DFT results

Formula	Space group	Case	Theory	Remark	¹H principal hyperfine coupling constant (smallest in magnitude) [MHz]	¹H hyperfine parameter A2 (principal values ordered by magnitude) [MHz]	Strongest principal component of the ¹H hyperfine interaction [MHz]
alpha-Al2O3	R-3c	Zn on Al's site next to interstitial H, charge -1, spin 1/2, about C3 symmetry, nucleus: H with 1 Zn at 1.77 Å and 1 Al at 1.95 Å, part of the defect and with the most spin	HSE06	this charge is never the stable one	1357	1357	1376